First-principles data

RPBE on rescaled rev-vdW-DF2 geometries gives the Al-terminated Al3Ta(110) surface with one Al atom at 5.3 Å depth replaced by H (H sits at the side of the vacancy, whose formation is included) (remark: the same calculation in rev-vdW-DF2 missed its lab check on pure metals) a substitution energy (H taken from gaseous ½ H2, Al returned to solid Al) of 2.36 eV. r2SCAN + SOC gives PdAl (P213) (remark: not checked against measurements) an electron-phonon coupling constant λ of 0.208, a transport electron-phonon coupling constant λ_tr of 0.211 and a logarithmic average phonon energy ω_log of 20.9 meV. LAK on r2SCAN geometries predicts that an O atom (bonded to 2 In, 1 Ga and 1 Zn; 3.47 Å from the defect) at interstitial H (charge +1; as a hydroxyl; nearest metals Ga at 2.3 Å, In at 2.7 Å, In at 2.8 Å, Ga at 2.8 Å and In at 3.0 Å) in amorphous InGaZnO4 (remark: such values missed their lab check; a learned potential made the glass) has a quadrupole coupling C_Q of ¹⁷O of -1.73 MHz. r2SCAN+rVV10 with HSE06 band edges predicts that a Si interstitial defect in 2H-MoS2 (remark: a lower state may be missing) has a transition level above valence band (+2/+1) of 0.83 eV and a transition level below conduction band (+2/+1) of 0.65 eV. RPBE ΔSCF on r2SCAN+rVV10 geometries predicts that a C atom (in C4H10Al; bonded to 3 H and C; one of 2 alike) of reacted AlEt3 (split into C4H10Al (on Ir and O) and C2H5 (on O)) on Ir(111)-(2×2) with 0.25 ML of O in fcc sites (coverage 0.98 per nm²) (remark: its lab check passed, but had no case like this; other products may be lower) has a core-level C 1s binding energy (from the Fermi level, calibrated to one measured line) of 284.06 eV. LC-ωPBE-D3(BJ)/SMD//B3LYP-D4 predicts that the aqueous cleavage of the Si-Si bond of Si(SiH3)2(OH)-SiH3 (a cluster model of silicon) by F⁻ (no further explicit waters, etchant at 1 mol/L, associative path) (remark: this method missed its lab check; with so few waters the separated reactants lie too high, so the etchant seems too reactive) has a Gibbs energy barrier at 25 °C (largest rise from the reactants or any minimum reached first) of 42.5 kJ/mol and a log10 of the Eyring rate per bond in s⁻¹ (25 °C, 1 mol/L of etchant) of 5.3. PBEsol on HSE06 geometries gives a Ge-on-N substitution in β-Si3N4 (charge 0, spin 1/2, on the N site with 3 Si at a mean 1.73 Å, about C3h symmetry, nucleus: Si with 4 N at 1.71 to 1.74 Å, 4.4 Å from the atom with the most spin, mean of 6 alike) (remark: this charge is never the stable one) a net spin on the atom (in its Voronoi cell) of 0.002 electrons. r2SCAN predicts that a Co-on-Ti substitution in TiTaN2 (No. 141) (an ordered alloy) (remark: not checked against measurements) has a solution energy (against bulk Co and bulk Ti) of 3.12 eV. HSE06 predicts that Zn-for-Ge substitution in suspended single-layer GeSe with puckered (phosphorene-like) structure (remark: not checked against measurements) has a formation energy when neutral (from hcp Zn and diamond-structure Ge) of -0.75 eV. transition-state theory on rev-vdW-DF2//r2SCAN+rVV10 gives the reaction HfCp(OMe)3 → Hf(C5H5)(OMe)2* + OMe* (HfCp(OMe)3 = (cyclopentadienyl)trimethoxohafnium) on a-Al2O3 slab with 7.2 surface OH per nm² (1.11 nm² cell, gas at 10 Pa) (remark: this method missed its lab check on sticking probabilities; a lower path may exist; crowded by its periodic images; one patch of a glass that a learned potential made; the slab has a lower form; with estimated vibrations) a log10 of the rate constant of the reaction from the adsorbed state in s⁻¹ (250 °C) of 6.6. r2SCAN+rVV10//rev-vdW-DF2 gives *CH3CCHC(CH2)O → *CH3CCHCCH2 + *O on NiSi2(111) (Si-terminated) (remark: the same calculation in rev-vdW-DF2 missed its lab check; the barrier may be too low, as DFT didn't follow the whole path) an activation barrier from the adsorbed reactant of 1.00 eV. LC-ωPBE-D3(BJ)/SMD//B3LYP-D4 gives the aqueous cleavage of the B-O bond of B(OH)F-OSi(OH)3 (a cluster model of borosilicate glass) by water (3 further explicit waters, in pure water, associative path) (remark: this method missed its lab check; the change with temperature is unreliable) a log10 of the Eyring rate per bond in s⁻¹ (80 °C, in pure water) of 6.5 and a log10 of the Eyring rate per bond in s⁻¹ (160 °C, in pure water) of 6.0. transition-state theory on rev-vdW-DF2//r2SCAN+rVV10 gives the reaction OH* + HCOOH → O2CH* + H2O on a-SiO2 slab with 4.1 surface OH per nm² (1.45 nm² cell, gas at 10 Pa) (remark: this method missed its lab check on sticking probabilities; a higher saddle may lie on the way; an unconfirmed saddle; one patch of a glass that a learned potential made; other bonds change too; the slab has a lower form; with estimated vibrations) a Arrhenius activation energy of the reaction from the adsorbed state (250 °C) of 0.90 eV, a log10 of the rate constant of the reaction from the adsorbed state in s⁻¹ (250 °C) of 3.2, a log10 of the reverse rate constant in s⁻¹ (250 °C) of 6.8 and a log10 of the reaction probability per collision (250 °C) of -7.0. r2SCAN+rVV10 gives substitutional vanadium at the Hf site in free-standing monolayer 1T-HfS2 a most stable charge with Fermi level in mid gap of -1 e. B2GP-PLYP-D3(BJ)//ωB97X-D3(BJ) predicts that the gas-phase dissociative electron attachment e⁻ + Hdmae → (CH3)2NCHCH2OH + H⁻ (parent molecule: 2-dimethylaminoethanol) (remark: not checked against measurements) has a thermochemical threshold energy at 0 K of 3.29 eV. HISS predicts that a complex of a H interstitial defect and a N interstitial defect in monoclinic HfO2 (No. 14) (net spin 0 μB at charge 0 and 1 μB at charge -1) (remark: a lower electronic state was found; one charge is never the lowest (negative U); such values missed their lab check) has a vertical photoionization energy (electron release from charge -1) of 5.42 eV. rev-vdW-DF2 gives the sublimation 1/2 Ir2(cod)2(OEt)2(s) → IrC10H17O(g) (molecular crystal, space group P2/c, 2 formula units per primitive cell) (remark: this method missed its lab check on differences between like compounds; this functional's sublimation energies depend on the pseudopotentials) a static sublimation energy (no vibrations) of 215.7 kJ/mol and a sublimation enthalpy at 298 K (estimated as the static energy minus 2RT) of 210.7 kJ/mol. rev-vdW-DF2 gives an ordered monolayer of the phosphonic acid C4H11O3P (R-PO(OH)2 → RPO3H* + ½ H2, R = butyl) on adsorbate-free TiN(100) (4.48 molecules per nm², 2 per cell) (remark: this kind of calculation missed its lab check; such tilts were far too large) a mean tilt of the tails from the surface normal of 37 degrees. r2SCAN gives an C interstitial at the Σ9 (221)/[1-10] symmetric tilt GB in CsCl-type RuAl (one solute atom per 0.80 nm²) (remark: not checked against measurements) a segregation energy from an interstitial site in bulk RuAl (negative if bound) (most stable site) of -0.97 eV. r2SCAN-D4/SMD//B3LYP-D4 gives the aqueous cleavage of the Si-N bond of Si(OH)-NH at a corner of the cage Si4(NH)6, whose other corners bear H (a cluster model of silicon nitride) by water (3 further explicit waters, in pure water, direct path with no adduct) (remark: this method missed its lab check; ωB97M-V's Si-N barriers are far below those from measured etch rates) a Gibbs energy barrier at 25 °C (largest rise from the reactants or any minimum reached first) of 48.6 kJ/mol and a log10 of the Eyring rate per bond in s⁻¹ (25 °C, in pure water) of 4.3. PBE0-D3(BJ)//ωB97X-D3(BJ) gives the reaction HfHCl(g) + e⁻ → HfH⁺(g) + Cl(g) + 2e⁻ (remark: not checked against measurements) a thermochemical threshold energy at 0 K of 12.00 eV. HSE06 (partly with r2SCAN force constants) + T-matrix and Boltzmann transport gives a Ti-on-Zn substitution in ZnO (charge +2, no free-carrier scattering, 1e20 defects/cm³, averaged over directions) (remark: the same calculation in r2SCAN missed its lab check on dopants that give free carriers; the defect's scattering is probably a little low) a lattice thermal conductivity at 300 K (with only the defect's force-constant change) of 41.4 W/(m K). PBEsol predicts that polar orthorhombic (Pca21) ZrO2 with Y on 6.25% of the cation sites, compensating vacancies on 1.56% of the O sites and uncompensated vacancies on 1.56% of the O sites (stress-free, one quasi-random Zr30Y2O62 cell, uniform polarization reversal with the polar and spacer layers swapping roles) (remark: the same calculation in r2SCAN+rVV10 missed its lab check; real films switch at far lower fields) has an intrinsic coercive field from the path's steepest slope (forward) of 7.0 MV/cm and an intrinsic coercive field from the path's steepest slope (backward) of 6.6 MV/cm. r2SCAN+rVV10 gives an As atom (in AsH2; bonded to 2 H, and to Si and Ti of the surface) of reacted AsH3 (split into AsH2 (on Si and Ti) and H (on Si and Ti)) on clean C54-TiSi2(001) (coverage 0.64 per nm²) (remark: the thin slab distorts; the surface is metastable, as it has a lower form; other products may be lower) a bond length As-H of 1.51 Å, a bond length As-Si (to the surface) of 2.43 Å, a bond length As-Ti (to the surface) of 2.66 Å and a height above the adsorbate-free surface's top heavy atom of 2.1 Å. optB88-vdW//rev-vdW-DF2 predicts that O adlayer on the mixed Al/Sc-terminated Al3Sc(111) surface (1.16 nm² cell) (remark: not checked against measurements) has a mean formation energy per adsorbate (0.9 per nm², against O2(g)) of -4.75 eV and a mean formation energy per adsorbate (13.8 per nm², against O2(g)) of -4.93 eV. r2SCAN predicts that a regular O atom near the interface of amorphous HfO2 on amorphous InGa3Zn2O8 (6.3 Å into the amorphous InGa3Zn2O8 from interface 2, total charge +1, reaction: O-H → H on another O, sought towards the channel's middle) (remark: one path at one site in one model; the start is hardly a minimum; the reactants have a lower arrangement; the products have a lower arrangement; only H's modes are counted, with one too many at the saddle; not checked against measurements) has a zero-point correction to the forward barrier (with hydrogen) of -0.016 eV, a zero-point correction to the forward barrier (with deuterium) of -0.011 eV, a zero-point correction to the reverse barrier (with hydrogen) of -0.027 eV, a zero-point correction to the reverse barrier (with deuterium) of -0.019 eV, a zero-point correction to the reaction energy (with hydrogen) of 0.011 eV and a zero-point correction to the reaction energy (with deuterium) of 0.008 eV. scalar-relativistic r2SCAN predicts that an isolated pair of neutral Al and Tc atoms (lowest electronic state found, relative to the separate atoms) (remark: not checked against measurements; r2SCAN's free Tc atom has a configuration that isn't the lowest in CCSD(T)) has an interaction energy (0.9 Å apart) of 152.8 eV, an interaction energy (1 Å apart) of 97.91 eV, an interaction energy (1.1 Å apart) of 62.42 eV, an interaction energy (1.2 Å apart) of 39.79 eV, an interaction energy (1.3 Å apart) of 25.09 eV and an interaction energy (1.4 Å apart) of 15.70 eV. LDA predicts that (Mg, Mo)-codoped w-AlN with Mg on 12.5% and Mo on 4.17% of cation sites (stress-free, one quasi-random Al40Mg6Mo2N48 cell) (remark: the same calculation in r2SCAN+rVV10 missed its lab check) has an electromechanical coupling kt² of 12.8 %. ωB97M-V//ωB97X-D3(BJ) gives gaseous TeMe2 (name: dimethyltellurium) (remark: the ion is at best metastable) a Te 5p share of the extra electron's orbital in the relaxed anion of 48 %, a C 2p share of the extra electron's orbital in the relaxed anion of 35 %, a C 2s share of the extra electron's orbital in the relaxed anion of 7 %, a share of the extra electron's orbital in the relaxed anion that lies outside the free atoms' occupied shells of 8 % and a root-mean-square radius of the extra electron's orbital in the relaxed anion of 2.5 Å. PBE0-D3(BJ)//ωB97X-D3(BJ) gives gaseous W(CO)2 (name: dicarbonyltungsten) (remark: the singlet is spin-contaminated, so the true gap is probably about twice this) an electronic energy of the singlet relative to the triplet of 0.32 eV. r2SCAN gives β-Ga2O3 (C2/m) with substitutional Zr_Ga at a concentration of 1.6×10²¹ cm⁻³ (4.17% of Ga sites) (periodic array of neutral dopants, site beside 6 O, at the undoped r2SCAN lattice, site symmetry m, no spin-orbit coupling) (remark: not checked against measurements) a dopant scattering potential for electrons (rms matrix element times cell volume, between states 0.67 Å⁻¹ apart and 1.21 eV from the band edge) of 7 eV Å³. rev-vdW-DF2 on r2SCAN+rVV10 geometries gives the reaction Si-N + H2 → Si-H + H-N of one molecule with one Si-N bond in amorphous Si36N22C28H54 (SiCN:H, [H] = 39 at.%) (at one 1.73 Å bond picked as typical, with the attacked Si bonded to 2 N and 2 C, and the leaving N to 1 H and 2 Si at angles of 121° and 123° to the bond) (remark: the same calculation in r2SCAN+rVV10 missed its lab check on reaction energies; the glass is a bond-switching model) a reaction energy (from the free gas and the empty glass, negative if favourable) of 1.12 eV.